MnFeZn6 intermetallic [P4/mmm, #123] by DFT (r2SCAN) → absorption of a small sphere in water (400 to 700 nm) 18 μm²/μm³, absorption of a small sphere in water (700 to 1350 nm) 6.9 μm²/μm³
Nb12PtIn3 intermetallic [Pmmm, #47] by DFT (r2SCAN) → absorption of a small sphere in water (400 to 700 nm) 12 μm²/μm³, absorption of a small sphere in water (700 to 1350 nm) 3.7 μm²/μm³
MgPd5Au2 intermetallic [I4/mmm, #139] by DFT (r2SCAN) → absorption of a small sphere in water (400 to 700 nm) 21 μm²/μm³, absorption of a small sphere in water (700 to 1350 nm) 4.4 μm²/μm³
Ba8Cu3In4N5 [Immm] by r2SCAN+rVV10 → absorption of a small sphere in water (400 to 700 nm) 15 μm²/μm³, absorption of a small sphere in water (700 to 1350 nm) 5.6 μm²/μm³
Nb2FePt [P4/mmm] by DFT (r2SCAN) → absorption of a small sphere in water (400 to 700 nm) 11 μm²/μm³, absorption of a small sphere in water (700 to 1350 nm) 3.7 μm²/μm³
Au5Sn4Sb (gold tin antimonide) [R-3m, #166] by DFT (r2SCAN) → absorption of a small sphere in water (400 to 700 nm) 7.0 μm²/μm³, absorption of a small sphere in water (700 to 1350 nm) 1.5 μm²/μm³
MgRh4Sn3 intermetallic [I4/mmm, #139] by DFT (r2SCAN) → absorption of a small sphere in water (400 to 700 nm) 19 μm²/μm³, absorption of a small sphere in water (700 to 1350 nm) 7.4 μm²/μm³
Hf2Sn intermetallic [Cmmm, #65] by DFT (r2SCAN) → absorption of a small sphere in water (400 to 700 nm) 14 μm²/μm³, absorption of a small sphere in water (700 to 1350 nm) 5.1 μm²/μm³
V3Mn2 intermetallic [P4/mmm, #123] by DFT (r2SCAN) → absorption of a small sphere in water (400 to 700 nm) 9.7 μm²/μm³, absorption of a small sphere in water (700 to 1350 nm) 5.4 μm²/μm³
Ag5GaAl6 intermetallic [C2/m, #12] by DFT (r2SCAN) → absorption of a small sphere in water (400 to 700 nm) 9.6 μm²/μm³, absorption of a small sphere in water (700 to 1350 nm) 2.1 μm²/μm³
ScMg5In2 intermetallic [Amm2, #38] by DFT (r2SCAN) → absorption of a small sphere in water (400 to 700 nm) 13 μm²/μm³, absorption of a small sphere in water (700 to 1350 nm) 3.5 μm²/μm³
SrAgSn3 intermetallic [Cmcm, #63] by DFT (r2SCAN) → absorption of a small sphere in water (400 to 700 nm) 14 μm²/μm³, absorption of a small sphere in water (700 to 1350 nm) 4.5 μm²/μm³
Pt7GaGe2 (platinum gallium germanide) [I4/mmm, #139] by DFT (r2SCAN) → absorption of a small sphere in water (400 to 700 nm) 13 μm²/μm³, absorption of a small sphere in water (700 to 1350 nm) 4.3 μm²/μm³
HfTi2PtN (hafnium titanium platinum nitride) [P4/mmm, #123] by DFT (r2SCAN) → absorption of a small sphere in water (400 to 700 nm) 15 μm²/μm³, absorption of a small sphere in water (700 to 1350 nm) 4.8 μm²/μm³
Pt3RhTe8 (platinum rhodium telluride) [R-3m, #166] by r2SCAN+rVV10 → absorption of a small sphere in water (400 to 700 nm) 14 μm²/μm³, absorption of a small sphere in water (700 to 1350 nm) 4.6 μm²/μm³
TiCuBi [Pmma] by r2SCAN+rVV10 → absorption of a small sphere in water (400 to 700 nm) 13 μm²/μm³, absorption of a small sphere in water (700 to 1350 nm) 4.1 μm²/μm³
YAu3Zn2 [P63/mmc] by DFT (r2SCAN) → absorption of a small sphere in water (400 to 700 nm) 22 μm²/μm³, absorption of a small sphere in water (700 to 1350 nm) 3.6 μm²/μm³
BaPtIn3 intermetallic [I4mm, #107] by DFT (r2SCAN) → absorption of a small sphere in water (400 to 700 nm) 24 μm²/μm³, absorption of a small sphere in water (700 to 1350 nm) 4.7 μm²/μm³
La3In7 intermetallic [Cmmm, #65] by DFT (r2SCAN) → absorption of a small sphere in water (400 to 700 nm) 17 μm²/μm³, absorption of a small sphere in water (700 to 1350 nm) 3.3 μm²/μm³
PdRhIrS4 (palladium rhodium iridium sulfide) [Imma, #74] by DFT (r2SCAN) → absorption of a small sphere in water (400 to 700 nm) 13 μm²/μm³, absorption of a small sphere in water (700 to 1350 nm) 8.8 μm²/μm³
BaRuInP (barium ruthenium indium phosphide) [P4/nmm, #129] by r2SCAN+rVV10 → absorption of a small sphere in water (400 to 700 nm) 26 μm²/μm³, absorption of a small sphere in water (700 to 1350 nm) 6.7 μm²/μm³
Hf4SiC2S [P-6m2, #187] by DFT (r2SCAN) → absorption of a small sphere in water (400 to 700 nm) 17 μm²/μm³, absorption of a small sphere in water (700 to 1350 nm) 5.2 μm²/μm³
La3IrAu [Cmcm] by DFT (r2SCAN) → absorption of a small sphere in water (400 to 700 nm) 24 μm²/μm³, absorption of a small sphere in water (700 to 1350 nm) 5.3 μm²/μm³
BaTi2Nb2O6 (barium titanium niobium oxide) [P4/mmm, #123] by r2SCAN+U → absorption of a small sphere in water (400 to 700 nm) 21 μm²/μm³, absorption of a small sphere in water (700 to 1350 nm) 8.3 μm²/μm³
MgCuAs2 (magnesium copper arsenide) [Fmmm, #69] by DFT (r2SCAN) → absorption of a small sphere in water (400 to 700 nm) 17 μm²/μm³, absorption of a small sphere in water (700 to 1350 nm) 8.3 μm²/μm³
Hf4CNS2 [P-3m1, #164] by DFT (r2SCAN) → absorption of a small sphere in water (400 to 700 nm) 21 μm²/μm³, absorption of a small sphere in water (700 to 1350 nm) 5.5 μm²/μm³
Ti2PdCuGa2 intermetallic [P-6m2, #187] by DFT (r2SCAN) → absorption of a small sphere in water (400 to 700 nm) 16 μm²/μm³, absorption of a small sphere in water (700 to 1350 nm) 4.3 μm²/μm³
ZrPd14In intermetallic [P4/mmm, #123] by DFT (r2SCAN) → absorption of a small sphere in water (400 to 700 nm) 15 μm²/μm³, absorption of a small sphere in water (700 to 1350 nm) 4.2 μm²/μm³
Ni2PtSi (nickel platinum silicide) [I4/mcm, #140] by DFT (r2SCAN) → absorption of a small sphere in water (400 to 700 nm) 14 μm²/μm³, absorption of a small sphere in water (700 to 1350 nm) 3.6 μm²/μm³
Ag8Al3 intermetallic [C2/m, #12] by DFT (r2SCAN) → absorption of a small sphere in water (400 to 700 nm) 21 μm²/μm³, absorption of a small sphere in water (700 to 1350 nm) 2.5 μm²/μm³
Sc5Ge3 (scandium germanide) [P6_3/mcm, #193] by DFT (r2SCAN) → absorption of a small sphere in water (400 to 700 nm) 15 μm²/μm³, absorption of a small sphere in water (700 to 1350 nm) 4.2 μm²/μm³
ErNi2Si2 (erbium nickel silicide) [I4/mmm, #139] by DFT (r2SCAN) → absorption of a small sphere in water (400 to 700 nm) 22 μm²/μm³, absorption of a small sphere in water (700 to 1350 nm) 6.8 μm²/μm³